* abstraction HfF₄(g) + SiCl₃(g) → HfF₃(g) + SiCl₃F(g): transition-state theory with Eckart tunneling on PW6B95-D3(BJ)//ωB97X-D3(BJ) (remark: not checked against measurements; part of the path wasn't followed, so the barrier may be higher; strong spin-orbit coupling is left out) log10 of the rate constant in cm³ molecule⁻¹ s⁻¹ (100 °C, high-pressure limit) -16.8, log10 of the rate constant in cm³ molecule⁻¹ s⁻¹ (200 °C, high-pressure limit) -16.3, log10 of the rate constant in cm³ molecule⁻¹ s⁻¹ (300 °C, high-pressure limit) -16.0, log10 of the rate constant in cm³ molecule⁻¹ s⁻¹ (400 °C, high-pressure limit) -15.8
* gas-phase protolysis MoH2(EtCp)2 + HI → MoH(EtCp)2I + H2: transition-state theory with Eckart tunneling on PBE0-D3(BJ)//ωB97X-D3(BJ) (remark: the same calculation in ωB97M-V missed its lab check on rates) log10 of the rate constant in cm³ molecule⁻¹ s⁻¹ (100 °C, high-pressure limit) -22.9, log10 of the rate constant in cm³ molecule⁻¹ s⁻¹ (200 °C, high-pressure limit) -20.9, log10 of the rate constant in cm³ molecule⁻¹ s⁻¹ (300 °C, high-pressure limit) -19.6, log10 of the rate constant in cm³ molecule⁻¹ s⁻¹ (400 °C, high-pressure limit) -18.6
* gas-phase protolysis Nb((CH3)3CN)(N(CH3)2)3 + N2H4 → Nb((CH3)3CN)(N(CH3)2)2(NH2NH) + HN(CH3)2: transition-state theory with Eckart tunneling on PW6B95-D3(BJ)//ωB97X-D3(BJ) (remark: the same calculation in ωB97M-V missed its lab check on rates) log10 of the rate constant in cm³ molecule⁻¹ s⁻¹ (100 °C, high-pressure limit) -17.6, log10 of the rate constant in cm³ molecule⁻¹ s⁻¹ (200 °C, high-pressure limit) -17.1, log10 of the rate constant in cm³ molecule⁻¹ s⁻¹ (300 °C, high-pressure limit) -16.8, log10 of the rate constant in cm³ molecule⁻¹ s⁻¹ (400 °C, high-pressure limit) -16.5
* reaction of MoCl₄ with HBr to form MoBrCl₃ and HCl in the gas phase: transition-state theory with Eckart tunneling on CCSD(T)//ωB97X-D3(BJ) (remark: the same calculation in ωB97M-V missed its lab check on rates; its basis overbinds saddles with such heavy atoms, so the barrier is probably too low) log10 of the rate constant in cm³ molecule⁻¹ s⁻¹ (100 °C, high-pressure limit) -19.8, log10 of the rate constant in cm³ molecule⁻¹ s⁻¹ (200 °C, high-pressure limit) -18.3, log10 of the rate constant in cm³ molecule⁻¹ s⁻¹ (300 °C, high-pressure limit) -17.2, log10 of the rate constant in cm³ molecule⁻¹ s⁻¹ (400 °C, high-pressure limit) -16.4